Q: What does r2SCAN+rVV10 give for melt-quenched amorphous SiCaBOxNy (Si:Ca:B = 72:17:11, O:N = 41:59) (remark: a learned potential made the glass)?
A: The mean bond length is 1.889 Å and the formation energy is -1.84 eV/atom.